Calculated properties

Zn15NiW8O32 in P1 was studied in r2SCAN+U, where its magnetic moment equals 0.00 μB per atom. Within r2SCAN+rVV10, CsCuPdSe5 in P21/m is found to have a magnetic moment of 0.00 μB per atom. HfSn in P213 was studied in r2SCAN+rVV10, where its magnetic moment equals 0.00 μB per atom. Zr2CSe MAX phase in P63/mmc was studied in r2SCAN+rVV10, where its magnetic moment equals 0.00 μB per atom. Within r²SCAN, Ta5GaSn2 in I4/mcm is found to have a magnetic moment of 0.00 μB per atom. Within r2SCAN+rVV10, ZnIn2SnSb4 in I-42m is found to have a magnetic moment of 0.00 μB per atom. Within r²SCAN, Ba4TiNb9O18 in P4/mmm is found to have a magnetic moment of 0.00 μB per atom. Within r²SCAN, Sr2AgGe3 in Fmmm is found to have a magnetic moment of 0.00 μB per atom.